Computed values

## H2 on unpassivated AlN(10-10), coverage 1.08 × 10¹⁴ cm⁻², molecular state
r2SCAN+rVV10 results
remark: at best metastable, as a reacted form is lower in r2SCAN+rVV10
surface distortion energy: 0.02 eV
adsorbate contribution to the deformation energy: 0.02 eV
interaction energy of the deformed adsorbate and surface: -0.32 eV
nonlocal dispersion contribution to the adsorption energy: -0.05 eV
ΔZPVE upon adsorption: 0.13 eV
maximum adsorbate vibrational wavenumber (harmonic approximation): 3866 cm⁻¹

## a-TiO2 (4.1 OH/nm²), reaction O-H* + Ti(NMe2)4 → O-Ti(NMe2)3* + HNMe2 (Ti(NMe2)4 = tetrakis(dimethylamido)titanium) at a full inhibitor layer of aniline (bound by aniline + OH* → C6H6N* + H2O; 2.7 per nm²), 1.46 nm² supercell, gas pressure 10 Pa
transition-state theory on HSE06-D3(BJ)//r2SCAN+rVV10 results
remark: not checked against measurements; one patch of a glass that a learned potential made; the top may be a constrained point on the way into the layer; with estimated vibrations
Arrhenius activation energy of the reaction from the adsorbed state at 250 °C: 0.63 eV
log k (base 10, k in s⁻¹) for the surface reaction from the adsorbed state at 250 °C: 2.0
log10 of the reactive uptake coefficient at 250 °C: -5.3

## gas-phase reaction MoO2Br2 + C6H5OH → MoO2(OC6H5)Br + HBr, second reactant: a molecular model of a phenolic hydroxyl; surface modeled: an oxidised carbon mask, or a resist
PW6B95-D3(BJ)//ωB97X-D3(BJ) results
remark: not checked against measurements
molar reaction enthalpy ΔrH at T = 298 K: 18.2 kJ mol⁻¹

## tetragonal CaNi4Sn2 (I4/mcm), r2SCAN lattice parameters and atomic positions
r2SCAN + spin-orbit coupling + Boltzmann transport with a constant relaxation time results
remark: the same calculation in r2SCAN missed its lab check on Hall coefficients for a constant mean free path; so anisotropic that a polycrystal's value can lie far from the mean
295 K ordinary Hall coeff. (low field, B along a, − for electrons, + for holes): -0.031 ×10⁻¹⁰ m³/C
normal Hall coefficient at 295 K in a weak magnetic field parallel to c (negative for n-type conduction): -3.67 ×10⁻¹⁰ m³/C
orientationally averaged weak-field ordinary Hall coefficient at 295 K: -1.24 ×10⁻¹⁰ m³/C

## underdense amorphous InGaZnO4 of density 4.75 g/cm³, O atom (bonded to 2 Ga and 1 Zn; 2.99 Å from the defect) at an O vacancy (charge 0; the missing O was bonded to 1 In, 2 Ga and 1 Zn; nearest metals Ga at 1.6 Å, In at 2.1 Å, Ga at 2.2 Å, Zn at 2.5 Å and Ga at 2.9 Å)
r2SCAN meta-GGA results
remark: such values missed their lab check; a learned potential made the glass
¹⁷O QCC (C_Q): 5.03 MHz
ηQ: 0.83

## Al substituting for Si at the B20 CoSi(001)/O-terminated α-quartz SiO2(0001) coincidence interface, substituting for Si on the interface plane, one solute atom per 1.54 nm², matched at 8:7 surface cells, rotated by 0°, SiO2 strained by 2.9% and 1.8%
r2SCAN meta-GGA results
remark: not checked against measurements; an idealized interface, with no sites tried inside the SiO2; the partner has distorted; the host has moments that may be an artifact; the interface was relaxed in a higher electronic state; the solute relaxes over 1 Å off that site
ΔE_seg from a substitutional site in bulk CoSi (negative = attractive): -0.62 eV

## Ru(0001), with a quarter layer of O in hcp hollows (2×2), surface Ru atom (bonded to 9 Ru, and to F of the adsorbate; 1.2 Å below the adsorbate-free surface's top heavy atom; one of 2 alike) beside intact adsorbed HfF4, coverage 0.99 per nm²
r2SCAN ΔSCF on r2SCAN+rVV10 geometries results
remark: its lab check passed, but had no case like this
binding energy of the Ru 3d5/2 photoemission line (zero at the Fermi level, calibrated using one measured line): 279.65 eV
Ru 3d5/2 binding energy shift relative to the substrate peak: -0.35 eV
Ru 3d5/2 CLS in the initial-state approximation, relative to the substrate peak: -0.29 eV
final-state (screening) contribution to the Ru 3d5/2 binding energy shift from the substrate line: -0.06 eV

## an isolated pair of neutral Na and Br atoms, lowest electronic state found, spin-unrestricted
scalar-relativistic r2SCAN results
expectation value of the total spin-squared operator S² at r = 0.2 Å: 6.00
expectation value of the total spin-squared operator S² at r = 0.25 Å: 2.00
expectation value of the total spin-squared operator S² at r = 0.3 Å: 2.00
expectation value of the total spin-squared operator S² at r = 0.35 Å: 0.00
expectation value of the total spin-squared operator S² at r = 0.4 Å: 0.00
expectation value of the total spin-squared operator S² at r = 0.45 Å: 0.00

## W(C2H4)Br(a) → W(C2H4)(a) + Br(a) on the W(110) facet
harmonic transition-state theory on rev-vdW-DF2 results
remark: this method missed its lab check on barriers
log10 kf(200 °C) in s⁻¹: 7.5
log10 kf(300 °C) in s⁻¹: 8.3
log10 kf(400 °C) in s⁻¹: 8.9
300 °C reverse rate constant per site at unit coverages, log10(k/s⁻¹): 11.1

## (111)-oriented silicon in which every top surface atom carries one H atom, etch step (*Si)GeHCl2 + HF(g) → *SiH + GeHCl2F(g) (HF breaking the last Ge-Si back bond), periodic slab with a lateral area of 1.15 nm²
r2SCAN+rVV10 results
remark: not checked against measurements
pre-reaction adsorption energy (negative = favorable): -0.29 eV
E(separated products) − E(separated reactants): 0.04 eV
relative energy of the adsorbed product state (separated reactants = 0): -0.22 eV
energy required to desorb the volatile reaction product: 0.25 eV

## bond-breaking step that turns adsorbed SiH2Cl into adsorbed SiHCl plus hydrogen adatom on Co/Si-terminated CoSi2(110)
r2SCAN+rVV10//rev-vdW-DF2 results
remark: the same calculation in rev-vdW-DF2 missed its lab check
activation energy (Ea) relative to the adsorbed reactant state: 0.17 eV

## single HF molecule on freestanding monolayer h-BN with a pore formed by removing one N atom and its three neighbors and replacing the 6 edge atoms with O
transition-state theory on r2SCAN+rVV10 results
remark: not checked against measurements; rough, by a factor of ten or more; no tunnelling
log10(rate/s⁻¹) for single-pore barrier crossing from the gas (p = 1 bar, T = 25 °C): 3.6
common logarithm of the kinetic prefactor in s⁻¹ for transmission through one opening from gas at 1 bar and 25 °C: 4.4
log10(rate/s⁻¹) for single-pore barrier crossing from the gas (p = 1 bar, T = 400 °C): 4.6
common logarithm of the kinetic prefactor in s⁻¹ for transmission through one opening from gas at 1 bar and 400 °C: 5.0

## cubic IrAl (Pm-3m), chlorine at an interstitial site, lowest-energy site, Cl coordinated by 2 Al and 2 Ir
r2SCAN meta-GGA results
remark: the real crystal is probably full of vacancies, unlike this ideal one
shortest chlorine-aluminum distance: 2.08 Å
shortest chlorine-iridium distance: 2.17 Å
Cl offset from the nearest ideal Ir position: 1.67 Å

## a-Si2N2O, reaction Si-O + NH3 → Si-NH2 + H-O of one molecule with one Si-O bond, one site picked for a low-lying TS, d(Si–O) = 1.63 Å, ∠Si–O–Si = 120°, attacked Si bound to 3 O + 1 N, leaving O to 2 Si
r2SCAN+rVV10 results
remark: this method missed its lab check on reaction energies; a learned potential made the glass; the attacked bond doesn't fully break
net reaction energy E_rxn (reference: molecule in vacuum and empty glass matrix, negative values favorable): -0.35 eV

## gaseous W(OMe)4, name: tetramethoxotungsten
binary-encounter-Bethe (BEB) theory on Hartree-Fock orbitals with an ωB97M-V threshold results
remark: not checked against measurements; its ionization threshold is unsure; Hartree-Fock's electronic state may differ from DFT's
Maxwellian EII rate coefficient at kT_e = 2 eV: 1e-15 m³/s
Maxwellian EII rate coefficient at kT_e = 3 eV: 5.4e-15 m³/s
Maxwellian EII rate coefficient at kT_e = 5 eV: 2.9e-14 m³/s
Maxwellian EII rate coefficient at kT_e = 10 eV: 1.4e-13 m³/s

## diamond-cubic Ge (Fd-3m), hydrogen at an interstitial site, N↑ − N↓ equivalent to 1 μB at q = 0 and 0 μB at q = -1, higher-lying local minimum at q = 0
HISS results
remark: one charge is never the lowest (negative U); such values missed their lab check
vertical emission energy for radiative electron capture at charge state 0: 0.61 eV
vertical defect-to-conduction-band transition energy, initial charge -1: 0.98 eV
vertical emission energy for radiative hole capture at charge state -1: 0.08 eV
E_opt (vertical), hole photoionization to the valence band from charge 0: 0.45 eV

## gas-phase dissociation GeMe3F → GeMe3 + F
B2GP-PLYP-D3(BJ)//ωB97X-D3(BJ) results
remark: not checked against measurements
bond strength (BDE, 0 K): 5.76 eV

## β-SiC, arsenic diffusing interstitially, path: the lowest for long-range travel, charge +1
r2SCAN meta-GGA results
remark: a change of spin could lower the barrier; not checked against measurements
migration barrier: 3.42 eV

## gaseous C6HF5, name: pentafluorobenzene
binary-encounter-Bethe (BEB) theory on Hartree-Fock orbitals with an ωB97M-V threshold results
remark: not checked against measurements
total electron ionization cross section at 70 eV: 12.5 Å²
total electron ionization cross section at 100 eV: 13.3 Å²
total electron ionization cross section at 200 eV: 11.9 Å²
total electron ionization cross section at 500 eV: 7.74 Å²
total electron ionization cross section at 1000 eV: 4.89 Å²

## a-In–Ga–Zn–O with cation ratio In:Ga:Zn = 3:1:2, In atom (bonded to 5 O; 2.65 Å from the defect) at interstitial H (charge +1; as a hydroxyl; nearest metals In at 2.6 Å, In at 2.7 Å, Ga at 2.9 Å, In at 3.0 Å and Ga at 3.1 Å)
LAK on r2SCAN geometries results
remark: such values missed their lab check, which had only other elements; a learned potential made the glass
C_Q(¹¹⁵In): -318 MHz

## ZrF3-NHZr(OH)3 + HF2⁻ reaction in water (Zr–N cleavage, cluster model of an oxidized Zr nitride surface), plus 3 explicit H2O, etchant conc. 1 M, route beginning with attachment of the incoming group to the metal
LC-ωPBE-D3(BJ)/SMD//B3LYP-D4 results
remark: this method missed its lab check; includes the metal's uptake of water; the metal may hold too few waters; forms with a further bridge, which can be much lower, were left out
Gibbs free energy of the reactant complex relative to the separated reactants at 25 °C: -142.6 kJ mol⁻¹
G_rel of the 1st TS (forming Zr–F bond, 25 °C, zero at separated reactants): -126.7 kJ mol⁻¹
relative free energy ΔG of IM1 at 25 °C (bond still intact, new ligand other than water at the metal centre, separated reactants taken as zero): -204.6 kJ mol⁻¹
free energy of the second transition state (formation of the Zr–F bond) relative to the isolated reactants at 25 °C: -160.1 kJ mol⁻¹
relative free energy of the bond-intact second intermediate bearing a new non-aqua ligand on the metal (25 °C, sum of isolated reactants set to zero): -239.7 kJ mol⁻¹
ΔG(TS3, Zr–N cleavage) vs. separated reactants at 25 °C: -155.5 kJ mol⁻¹

## O interstitial in amorphous In-Ga-Zn-O (In:Ga:Zn = 1:1:4), Fermi level at the conduction band edge, relative to ½O2
HSE06 (relaxed in HSE06) results
remark: a learned potential made the glass; not checked against measurements, and a related check on crystals missed
std. dev. of formation energy over sites, q = 0: 0.21 eV
std. dev. of formation energy over sites, q = -1: 0.23 eV
std. dev. of formation energy over sites, q = -2: 0.38 eV

## the third intermediate in the aqueous cleavage of the Si-O bond of SiF2-O in the ring SiF2O(SiH2O)4 (a cluster model of SiO2) by F⁻, 3 further explicit waters, etchant at 1 mol/L, associative path; at this point: adduct
B3LYP-D4/C-PCM results
interatomic distance r(Si-O) for the bond to the departing group: 1.979 Å

## In-Zn-O in the amorphous phase (In:Zn at. ratio 1:2), Zn atom (bonded to 4 O at 1.96 to 1.99 Å) (the higher in coupling of 2 such), defect-free quenched configuration #1
HSE06 on r2SCAN geometries results
remark: such values missed their lab check; a learned potential made the glass
⁶⁷Zn C_Q: 18.6 MHz